First-principles data

[B3LYP] cubic PbZrO3: theoretical energy band gap = 3.93 eV
[r²SCAN] Be15InSn16P32 [P-4, #81], (110) facet: E_surf = 0.91 J/m^2